DFT results

Formula & Case & Method & Remark & Quadrupole coupling C_Q of ¹⁷O [MHz] & Field-gradient asymmetry η \\
\hline
a-InGaZnO4 model prepared by cooling at 270 K/ps & O atom (of a hydroxyl; neighbours Ga at 1.89 Å (which has 5 O), In at 2.27 Å (6 O), Ga at 2.31 Å (5 O); H at 1.002 Å; 1.0 Å from the defect) at interstitial H (charge +1; as a hydroxyl; nearest metals Ga at 2.5 Å, Ga at 2.6 Å, Ga at 2.7 Å, In at 2.8 Å and Zn at 2.8 Å) & DFT (r2SCAN) & such values missed their lab check; a learned potential made the glass & -4.99 & 0.71 \\